Relaxed structures from a DFT study of the Se vacancy at the perfect screw dislocation in ZnSe (F-43m)

They can include metastable forms and reference structures, such as a clean host or a free molecule. Learned potentials proposed many of the starting structures, and made any amorphous part.

The defect in the dipole's cell (Se287Zn288, charge -1, net moment 1 μB), relaxed in r2SCAN:
575
Lattice="21.2817 -19.6264 2.0022 20.5827 19.6264 -2.0039 0 0 16.0278" pbc="T T T"
Zn 30.049 10.215 -0.944
Se 13.775 9.372 -0.837
Zn 13.803 6.911 -0.693
Zn 27.769 6.928 -0.658
Se 27.735 9.399 -0.711
Zn 16.097 10.177 -0.666
Se 16.084 12.63 -0.705
Se 20.758 9.39 -0.557
Zn 23.073 10.222 -0.572
Se 23.061 12.681 -0.554
Zn 18.396 13.453 -0.574
Zn 25.38 13.5 -0.626
Se 18.467 6.097 -0.502
Se 25.437 6.156 -0.481
Zn 20.778 6.934 -0.454
Se 18.375 15.904 -0.469
Zn 20.675 16.742 -0.404
Zn 18.515 3.642 -0.298
Se 23.214 2.874 -0.201
Zn 25.536 3.702 -0.25
Se 20.591 19.191 -0.154
Zn 29.916 1.412 0.032
Se 20.999 -0.424 0.107
Zn 16.366 0.353 0.083
Zn 23.296 0.431 0.138
Se 14.098 -0.505 0.178
Zn 21.045 -2.874 0.347
Se 27.988 -0.264 0.277
Se 5.66 2.917 0.296
Zn 35.709 3.599 0.343
Se 18.744 -3.728 0.383
Se 25.733 -3.608 0.451
Zn 14.108 -2.93 0.546
Se 33.314 2.81 0.529
Zn 28.056 -2.733 0.574
Zn 7.931 3.799 0.578
Se 7.96 6.228 0.713
Se 30.383 -6.907 0.798
Zn 11.797 -6.18 0.909
Se 11.8 -3.737 0.936
Se 32.668 -3.608 0.861
Zn 31.192 6.913 0.924
Zn 32.697 -6.063 0.975
Se 10.286 9.41 0.95
Se 31.202 9.37 1.029
Zn 10.306 6.954 1.06
Zn 12.609 10.222 1.131
Se 9.461 -6.95 1.162
Zn 34.979 -2.836 1.301
Se 12.691 2.733 1.328
Se 28.942 5.934 1.261
Se 14.968 6.066 1.348
Zn 26.57 10.227 1.302
Zn 14.903 13.471 1.271
Zn 7.102 -2.863 1.418
Se 17.267 9.357 1.355
Se 24.244 9.42 1.426
Zn 19.581 10.189 1.437
Se 19.57 12.646 1.432
Se 26.556 12.692 1.355
Se 4.774 -3.66 1.522
Se 34.944 -0.401 1.535
Zn 29.029 3.363 1.451
Zn 14.996 3.595 1.546
Zn 17.284 6.899 1.475
Zn 24.262 6.96 1.513
Zn 21.881 13.478 1.458
Se 21.951 6.13 1.565
Se 21.856 15.935 1.582
Se 19.708 2.835 1.741
Se 6.894 -0.381 1.803
Zn 37.228 0.376 1.796
Se 26.63 2.881 1.805
Zn 22.016 3.678 1.771
Zn 2.288 0.426 1.879
Se 17.539 -0.466 2.111
Zn 12.8 0.292 2.087
Zn 19.826 0.391 2.082
Se 19.994 -16.803 2.236
Zn 22.286 -15.943 2.239
Se 24.453 -0.4 2.182
Zn 26.747 0.455 2.22
Zn 9.001 0.631 2.237
Se 37.023 2.803 2.274
Zn 4.477 3.738 2.311
Se 22.271 -13.493 2.431
Se 22.215 -3.688 2.369
Zn 17.571 -2.916 2.376
Zn 24.522 -2.843 2.422
Zn 17.584 -12.752 2.492
Zn 24.571 -12.638 2.497
Zn 19.909 -9.444 2.529
Se 19.919 -6.988 2.513
Zn 22.226 -6.139 2.502
Se 15.275 -3.766 2.54
Se 15.266 -13.577 2.62
Se 17.601 -10.292 2.597
Se 24.578 -10.187 2.559
Se 26.894 -6.892 2.617
Zn 15.272 -6.214 2.635
Se 29.23 -3.61 2.612
Se 9.148 3.007 2.606
Zn 26.888 -9.342 2.686
Se 31.639 -0.404 2.678
Zn 12.951 -9.486 2.801
Zn 29.215 -6.06 2.766
Zn 32.375 3.61 2.811
Se 12.958 -7.027 2.879
Zn 31.577 -2.792 2.897
Se 32.378 6.078 2.89
Se 33.866 -6.95 3.017
Zn 10.649 -2.858 2.968
Se 11.476 6.098 3.113
Zn 30.039 10.208 3.063
Zn 8.296 -6.11 3.202
Se 10.78 -0.455 3.227
Zn 11.533 3.636 3.232
Se 13.773 9.368 3.169
Se 36.167 -3.706 3.317
Zn 13.804 6.909 3.314
Zn 27.78 6.863 3.26
Se 27.739 9.353 3.261
Zn 16.094 10.179 3.336
Se 16.079 12.633 3.289
Se 8.303 -3.641 3.365
Se 20.755 9.39 3.449
Zn 23.07 10.221 3.43
Zn 18.392 13.455 3.429
Zn 25.377 13.5 3.377
Zn 38.472 -2.897 3.533
Se 18.465 6.097 3.505
Se 25.433 6.153 3.519
Se 23.058 12.68 3.453
Se 18.37 15.908 3.529
Zn 3.582 -2.861 3.556
Se 16.209 2.791 3.609
Se 30.12 2.849 3.622
Zn 20.777 6.933 3.554
Zn 20.673 16.745 3.601
Zn 33.735 0.31 3.652
Zn 18.512 3.641 3.708
Se 38.414 -0.451 3.781
Se 23.17 2.863 3.815
Zn 25.469 3.712 3.779
Se 20.592 19.195 3.849
Se 3.46 -0.405 3.85
Zn 40.699 0.393 3.872
Zn 5.717 0.492 3.856
Se 20.992 -0.429 4.116
Zn 16.363 0.351 4.089
Se 23.477 -16.759 4.215
Zn 18.756 -15.992 4.247
Se 14.095 -0.508 4.183
Zn 23.288 0.423 4.151
Se 27.954 -0.368 4.298
Se 5.661 2.915 4.301
Zn 21.084 -12.694 4.443
Se 18.741 -3.727 4.39
Zn 21.042 -2.877 4.354
Zn 30.263 0.457 4.382
Zn 35.897 3.585 4.387
Se 18.779 -13.54 4.472
Se 25.752 -13.445 4.501
Se 21.09 -10.24 4.527
Se 23.403 -6.939 4.518
Zn 18.749 -6.179 4.515
Se 25.706 -3.647 4.453
Zn 16.436 -9.476 4.618
Zn 23.398 -9.391 4.556
Se 16.444 -7.022 4.629
Zn 25.714 -6.095 4.598
Zn 14.105 -2.934 4.551
Zn 28.029 -2.814 4.567
Se 33.634 2.705 4.633
Zn 7.932 3.795 4.585
Zn 14.11 -12.752 4.67
Zn 28.055 -12.603 4.698
Se 28.06 -10.16 4.709
Se 7.957 6.224 4.72
Se 14.122 -10.293 4.784
Se 30.38 -6.93 4.804
Zn 30.392 -9.382 4.921
Zn 11.794 -6.186 4.912
Se 11.798 -3.743 4.941
Se 32.716 -3.714 4.929
Zn 31.224 6.922 4.94
Zn 32.71 -6.152 5.014
Se 10.283 9.4 4.96
Se 31.218 9.383 5.031
Zn 10.303 6.946 5.068
Se 9.458 -6.956 5.168
Zn 12.611 10.191 5.152
Zn 35.019 -2.929 5.342
Se 12.693 2.734 5.338
Se 28.906 6.158 5.32
Zn 26.576 10.211 5.277
Se 26.56 12.682 5.348
Zn 14.917 13.429 5.291
Zn 7.099 -2.864 5.426
Se 14.967 6.07 5.359
Se 17.264 9.361 5.362
Se 24.247 9.421 5.428
Zn 19.579 10.191 5.444
Se 19.564 12.649 5.438
Se 4.77 -3.661 5.529
Zn 17.284 6.901 5.484
Zn 24.268 6.966 5.519
Zn 21.877 13.48 5.464
Se 35.003 -0.498 5.609
Zn 14.999 3.598 5.557
Zn 28.919 3.72 5.584
Se 21.955 6.132 5.572
Se 21.848 15.938 5.591
Se 6.892 -0.382 5.812
Zn 37.27 0.358 5.825
Se 19.697 2.833 5.753
Se 26.629 2.887 5.804
Zn 21.998 3.68 5.792
Zn 2.29 0.428 5.884
Se 17.535 -0.465 6.118
Zn 12.804 0.291 6.095
Zn 19.822 0.39 6.091
Se 19.99 -16.793 6.211
Zn 22.285 -15.941 6.232
Se 24.469 -0.391 6.187
Zn 26.775 0.455 6.246
Zn 9.001 0.628 6.245
Se 37.139 2.781 6.32
Zn 4.479 3.74 6.314
Se 22.271 -13.492 6.435
Se 22.216 -3.684 6.376
Zn 17.57 -2.913 6.383
Zn 24.524 -2.839 6.424
Zn 17.608 -12.735 6.505
Zn 24.572 -12.641 6.503
Zn 19.919 -9.436 6.537
Se 19.922 -6.982 6.52
Zn 22.229 -6.135 6.509
Se 15.275 -3.759 6.547
Se 15.306 -13.576 6.625
Se 17.613 -10.279 6.606
Se 24.576 -10.191 6.566
Se 26.89 -6.903 6.625
Zn 15.276 -6.205 6.644
Se 29.208 -3.636 6.619
Se 31.544 -0.372 6.615
Se 9.144 3.005 6.616
Zn 26.887 -9.351 6.693
Zn 12.961 -9.462 6.818
Zn 29.216 -6.088 6.775
Zn 32.407 3.632 6.767
Se 12.961 -7.01 6.889
Zn 31.534 -2.809 6.852
Se 32.403 6.086 6.89
Zn 10.651 -2.858 6.973
Se 33.877 -6.987 7.054
Se 11.474 6.098 7.123
Zn 30.055 10.22 7.069
Zn 8.296 -6.11 7.206
Se 10.783 -0.456 7.232
Zn 11.528 3.636 7.238
Se 13.772 9.367 7.195
Zn 13.802 6.908 7.328
Zn 27.737 6.985 7.331
Se 27.728 9.438 7.289
Se 16.081 12.622 7.318
Se 36.193 -3.755 7.356
Se 8.304 -3.641 7.371
Zn 16.097 10.17 7.351
Zn 23.075 10.22 7.438
Zn 18.393 13.45 7.445
Zn 25.38 13.497 7.373
Se 18.469 6.098 7.513
Se 25.428 6.162 7.533
Se 20.759 9.39 7.454
Se 23.06 12.68 7.455
Zn 3.575 -2.858 7.563
Zn 38.489 -2.918 7.551
Zn 33.743 0.374 7.594
Se 16.215 2.794 7.621
Se 30.128 2.881 7.572
Zn 20.782 6.932 7.563
Se 18.367 15.902 7.558
Zn 20.668 16.743 7.617
Zn 18.521 3.643 7.729
Se 38.442 -0.475 7.806
Se 23.174 2.869 7.826
Zn 25.471 3.714 7.789
Se 3.452 -0.402 7.862
Zn 40.717 0.387 7.888
Zn 5.711 0.494 7.864
Se 20.581 19.192 7.879
Se 20.995 -0.425 8.121
Zn 16.366 0.355 8.1
Se 23.48 -16.755 8.213
Se 14.097 -0.501 8.193
Zn 23.292 0.426 8.153
Zn 18.839 -15.985 8.267
Se 27.955 -0.364 8.314
Se 5.655 2.919 8.31
Se 18.743 -3.723 8.397
Zn 21.043 -2.873 8.36
Zn 30.249 0.486 8.425
Zn 35.924 3.576 8.378
Se 18.801 -13.534 8.483
Se 25.753 -13.443 8.508
Zn 21.1 -12.686 8.454
Se 21.098 -10.233 8.536
Se 23.404 -6.935 8.525
Zn 18.753 -6.175 8.523
Se 25.702 -3.643 8.458
Zn 16.445 -9.47 8.628
Zn 23.404 -9.386 8.564
Se 16.448 -7.016 8.637
Zn 25.714 -6.092 8.604
Zn 14.11 -2.927 8.561
Zn 28.022 -2.817 8.577
Se 33.651 2.704 8.584
Zn 7.927 3.799 8.592
Zn 14.144 -12.752 8.67
Zn 28.056 -12.602 8.704
Se 28.061 -10.159 8.718
Se 7.958 6.229 8.728
Se 14.133 -10.291 8.791
Se 30.378 -6.931 8.816
Zn 30.393 -9.383 8.93
Zn 11.799 -6.174 8.924
Se 32.695 -3.685 8.909
Zn 32.702 -6.13 9.015
Se 11.801 -3.732 8.95
Zn 31.236 6.921 8.954
Se 10.283 9.41 8.971
Se 31.225 9.385 9.035
Zn 10.304 6.953 9.076
Se 9.464 -6.945 9.174
Zn 12.603 10.225 9.164
Zn 35.01 -2.937 9.344
Se 12.691 2.736 9.345
Se 28.908 6.184 9.323
Zn 26.561 10.252 9.312
Zn 14.906 13.443 9.306
Zn 7.1 -2.861 9.43
Se 14.97 6.067 9.367
Se 17.27 9.356 9.373
Se 24.246 9.423 9.44
Se 19.573 12.644 9.447
Se 26.555 12.712 9.363
Se 4.772 -3.662 9.529
Zn 17.287 6.899 9.492
Zn 24.267 6.964 9.539
Zn 19.585 10.187 9.452
Zn 21.885 13.477 9.471
Se 34.994 -0.509 9.567
Zn 14.997 3.597 9.565
Zn 28.936 3.744 9.553
Se 21.957 6.132 9.585
Se 21.857 15.934 9.597
Se 6.891 -0.379 9.817
Zn 37.264 0.347 9.827
Se 19.727 2.841 9.77
Se 26.652 2.898 9.807
Zn 22.042 3.681 9.829
Zn 2.279 0.428 9.902
Se 17.543 -0.46 10.126
Zn 12.801 0.296 10.102
Zn 19.83 0.397 10.099
Se 20.038 -16.798 10.232
Zn 22.32 -15.936 10.246
Se 24.468 -0.384 10.191
Zn 26.771 0.466 10.259
Zn 8.997 0.634 10.254
Se 37.173 2.771 10.301
Zn 4.478 3.742 10.33
Se 22.281 -13.488 10.447
Se 22.217 -3.679 10.383
Zn 17.577 -2.909 10.393
Zn 24.522 -2.832 10.432
Zn 17.617 -12.739 10.513
Zn 24.579 -12.635 10.513
Zn 19.923 -9.434 10.545
Se 19.925 -6.979 10.527
Zn 22.231 -6.131 10.518
Se 15.316 -13.584 10.632
Se 17.619 -10.28 10.613
Se 24.579 -10.186 10.575
Se 26.887 -6.898 10.632
Se 15.281 -3.755 10.555
Se 29.196 -3.63 10.625
Se 31.537 -0.357 10.566
Se 9.145 3.01 10.622
Zn 26.889 -9.346 10.701
Zn 15.281 -6.202 10.652
Zn 12.969 -9.462 10.825
Zn 29.209 -6.081 10.783
Zn 31.516 -2.788 10.841
Zn 32.445 3.624 10.804
Se 12.967 -7.008 10.897
Se 32.405 6.085 10.907
Zn 10.652 -2.851 10.982
Se 33.855 -6.943 11.075
Se 11.475 6.101 11.129
Zn 30.055 10.227 11.071
Zn 8.3 -6.101 11.213
Se 10.78 -0.449 11.242
Zn 11.53 3.639 11.247
Se 13.775 9.372 11.192
Zn 13.803 6.911 11.331
Zn 27.736 6.991 11.338
Se 27.73 9.446 11.299
Se 16.085 12.627 11.321
Se 36.161 -3.739 11.38
Se 8.306 -3.633 11.376
Zn 16.099 10.175 11.357
Zn 23.075 10.223 11.448
Zn 18.398 13.449 11.448
Zn 25.38 13.503 11.395
Zn 33.798 0.406 11.533
Se 30.157 2.902 11.523
Se 18.469 6.098 11.521
Se 25.439 6.16 11.547
Se 20.76 9.391 11.464
Se 23.062 12.682 11.466
Zn 3.583 -2.863 11.568
Zn 38.464 -2.91 11.569
Se 16.213 2.793 11.625
Zn 20.781 6.935 11.572
Se 18.374 15.9 11.555
Zn 20.674 16.74 11.619
Zn 18.517 3.643 11.728
Se 38.386 -0.47 11.844
Se 3.459 -0.406 11.867
Zn 40.671 0.386 11.909
Zn 5.715 0.495 11.872
Se 23.26 2.888 11.856
Zn 25.603 3.715 11.862
Se 20.588 19.189 11.872
Se 21.006 -0.416 12.128
Zn 16.367 0.355 12.105
Se 23.478 -16.756 12.24
Se 14.097 -0.502 12.198
Zn 23.3 0.444 12.16
Zn 18.861 -15.985 12.269
Se 27.954 -0.339 12.314
Se 5.659 2.918 12.32
Zn 35.918 3.528 12.334
Se 18.751 -3.719 12.405
Zn 21.053 -2.866 12.371
Zn 30.258 0.526 12.38
Se 18.801 -13.535 12.495
Se 25.755 -13.44 12.519
Zn 21.099 -12.684 12.463
Se 21.099 -10.231 12.545
Se 23.406 -6.93 12.534
Zn 18.757 -6.172 12.531
Se 25.699 -3.633 12.465
Se 33.708 2.619 12.521
Zn 16.447 -9.471 12.634
Zn 23.405 -9.382 12.573
Se 16.452 -7.016 12.644
Zn 25.716 -6.083 12.613
Zn 14.11 -2.927 12.567
Zn 28.01 -2.786 12.575
Zn 7.929 3.802 12.6
Zn 14.142 -12.759 12.68
Zn 28.058 -12.595 12.714
Se 28.064 -10.15 12.727
Se 7.959 6.231 12.735
Se 14.137 -10.294 12.796
Se 30.375 -6.909 12.826
Zn 30.396 -9.365 12.939
Zn 11.801 -6.173 12.93
Zn 32.679 -6.052 13.034
Se 11.802 -3.731 12.957
Se 32.635 -3.585 12.953
Zn 31.224 6.951 12.976
Se 10.285 9.414 12.974
Se 31.226 9.405 13.039
Zn 10.305 6.956 13.082
Se 9.465 -6.939 13.179
Zn 12.606 10.225 13.158
Se 28.914 6.192 13.319
Zn 26.57 10.234 13.335
Zn 14.911 13.452 13.308
Zn 7.103 -2.861 13.439
Zn 34.98 -2.907 13.372
Se 12.691 2.735 13.35
Se 14.969 6.068 13.37
Se 17.269 9.358 13.379
Se 24.247 9.426 13.449
Se 26.558 12.699 13.378
Se 4.775 -3.658 13.542
Zn 17.285 6.9 13.497
Zn 24.27 6.97 13.545
Zn 19.584 10.189 13.459
Se 19.572 12.645 13.454
Zn 21.884 13.478 13.479
Se 34.884 -0.492 13.637
Zn 14.996 3.598 13.569
Se 21.958 6.134 13.589
Se 21.858 15.934 13.604
Zn 29.309 3.775 13.681
Se 6.897 -0.379 13.823
Se 19.716 2.838 13.765
Zn 22.024 3.68 13.806
Zn 37.162 0.349 13.868
Zn 2.285 0.426 13.901
Se 26.881 2.944 13.87
Se 17.543 -0.462 14.131
Zn 12.804 0.293 14.11
Zn 19.829 0.395 14.104
Se 24.478 -0.364 14.193
Se 19.999 -16.8 14.27
Zn 22.29 -15.943 14.267
Zn 26.773 0.498 14.278
Zn 9.004 0.632 14.256
Zn 4.476 3.741 14.335
Se 22.23 -3.672 14.393
Zn 17.576 -2.91 14.398
Zn 24.54 -2.814 14.449
Se 37.057 2.778 14.368
Se 22.275 -13.492 14.456
Zn 17.59 -12.749 14.521
Zn 24.575 -12.635 14.521
Se 19.927 -6.98 14.536
Zn 22.234 -6.125 14.527
Se 15.298 -13.616 14.638
Se 17.612 -10.288 14.622
Se 24.581 -10.183 14.583
Zn 19.917 -9.437 14.554
Se 26.894 -6.883 14.641
Se 15.28 -3.757 14.562
Se 29.183 -3.592 14.63
Se 9.146 3.009 14.627
Zn 26.891 -9.334 14.71
Zn 15.282 -6.203 14.658
Se 31.329 -0.09 14.664
Zn 12.971 -9.458 14.827
Zn 29.216 -6.054 14.795
Se 12.967 -7.006 14.903
Zn 31.437 -2.618 14.883
Se 32.316 6.029 14.928
Zn 10.652 -2.853 14.989
Se 33.866 -6.944 15.05
Zn 31.422 3.625 15.148
Se 11.476 6.1 15.134
Zn 8.299 -6.105 15.223
Se 10.784 -0.451 15.25
Zn 11.529 3.639 15.251
Se 36.176 -3.732 15.373
Se 8.306 -3.637 15.385
Zn 3.583 -2.861 15.577
Zn 38.477 -2.91 15.564
Zn 33.605 0.473 15.606
Se 16.211 2.791 15.629
Se 38.414 -0.467 15.815
Se 3.461 -0.405 15.872
Zn 40.693 0.386 15.898
Zn 5.718 0.493 15.876
Se 23.477 -16.759 16.246
Zn 18.773 -16.004 16.306
Se 18.783 -13.546 16.5
Se 25.755 -13.441 16.525
Zn 21.085 -12.693 16.468
Se 23.414 -6.925 16.54
Zn 18.747 -6.183 16.537
Se 21.096 -10.237 16.551
Zn 16.421 -9.492 16.637
Zn 23.403 -9.38 16.578
Zn 25.725 -6.064 16.622
Zn 14.076 -12.813 16.671
Zn 28.057 -12.594 16.719
Se 28.066 -10.15 16.731
Se 16.441 -7.033 16.65
Se 14.109 -10.334 16.797
Zn 30.397 -9.364 16.943
